We ran r2SCAN+rVV10 on a lone In ad-atom on Rh(100) (remark: this method missed its lab check on barriers; the program warned about an electronic state) and found that its adatom migration barrier for hopping in the most favorable direction is 0.551 eV. When a single Ti adatom on V(110) is calculated with DFT (PBEsol) (remark: the same calculation in r2SCAN+rVV10 missed its lab check on barriers), the adatom migration barrier for hopping in the most favorable direction is 0.105 eV and the adatom migration barrier for hopping in the second most favourable direction is 0.143 eV. We ran RPBE on a single Ag adatom on Ta(100) (remark: the same calculation in r2SCAN+rVV10 missed its lab check on barriers) and found that its adatom migration barrier for hopping in the most favorable direction is 0.372 eV. We ran RPBE on a lone Ta adatom on 3% biaxially compressed Cu(110) (remark: not checked against measurements; the adatom is metastable, as it's lower once it enters or rearranges the surface; the adatom is partly embedded, or the surface buckles under it) and found that its adatom migration barrier for hopping in the most favorable direction is 0.409 eV, its adatom migration barrier for hopping in the second most favourable direction is 2.492 eV and its Ea (exchange mechanism, adatom with surface atom) is 0.215 eV.